DFT results

hexagonal Y2FeCo3 intermetallic in P63/mmc, #194, (10-10) surface plane, 8.8 Å thick film
functional: optPBE-vdW
total magnetic moment per atom: 0.82 μ_B/atom